surface step H2* + Cl* → HCl* + H* over Al/Ni-terminated NiAl(110) by rev-vdW-DF2 (remark: DFT didn't follow the whole path) => H-H distance in the transition state (breaking bond) 1.41 Å, H-Cl distance in the transition state (forming bond) 1.43 Å, magnitude of the transition state's imaginary frequency (rigid slab) 280 cm-1, net Bader charge on the adsorbate in the transition state -0.50 e, zero-point correction to the forward barrier -0.04 eV
reaction H2* → 2 H* on Ru(0001) precovered with 1.9 dmbd per nm², 1.59 nm² cell, dmbd: 2,3-dimethylbutadiene by rev-vdW-DF2 => H-H distance in the transition state (breaking bond) 1.06 Å, magnitude of the transition state's imaginary frequency (rigid slab) 473 cm-1, net Bader charge on the adsorbate in the transition state -0.14 e
surface reaction H2* + O* → OH* + H* on the Si-terminated tetragonal MoSi2(112) surface by rev-vdW-DF2 (remark: the surface itself rearranges) => H-H distance in the transition state (breaking bond) 0.95 Å, H-O distance in the transition state (forming bond) 1.34 Å, magnitude of the transition state's imaginary frequency (rigid slab) 1057 cm-1, net Bader charge on the adsorbate in the transition state -1.55 e, zero-point correction to the forward barrier 0.03 eV
the reaction H2* → 2 H* on Ir(111) precovered with 1.2 (EtCp) per nm², 1.61 nm² cell by rev-vdW-DF2 (remark: the saddle is mainly another motion than the bond's breaking) => H-H distance in the transition state (breaking bond) 0.77 Å, magnitude of the transition state's imaginary frequency (rigid slab) 381 cm-1, net Bader charge on the adsorbate in the transition state 0.01 e, zero-point correction to the forward barrier -0.01 eV
the reaction H2* → 2 H* on Rh(111) by rev-vdW-DF2 (remark: it probably has a faster way to split) => H-H distance in the transition state (breaking bond) 1.17 Å, magnitude of the transition state's imaginary frequency (rigid slab) 669 cm-1, net Bader charge on the adsorbate in the transition state 0.01 e
surface reaction H2* + Br* → HBr* + H* on the Si-terminated tetragonal WSi2(112) surface by rev-vdW-DF2 => H-H distance in the transition state (breaking bond) 1.02 Å, H-Br distance in the transition state (forming bond) 1.71 Å, magnitude of the transition state's imaginary frequency (rigid slab) 322 cm-1, net Bader charge on the adsorbate in the transition state -0.57 e, zero-point correction to the forward barrier 0.00 eV